{"formula": "Sc2Rh3Si5", "sg": "P4/mnc", "xc": "r2SCAN", "net magnetic moment μ [μB per atom]": 0.00}
{"formula": "cubic Ca-Pb compound Ca3Pb", "sg": "Pm-3m", "xc": "PBE", "ΔHf [eV per atom]": -0.38}
{"formula": "β-B2O3", "xc": "r2SCAN", "ΔHf [eV per atom]": -2.53, "experimental value": "B2O3 (phase not stated): formation enthalpy -1273 kJ/mol (298 K)"}
{"formula": "hexagonal Mg-Mn-Au-Zn compound MgMnAu5Zn3", "sg": "P6_3mc", "xc": "r2SCAN", "remark": "the magnetic order is undecided", "net magnetic moment μ [μB per atom]": 0.43}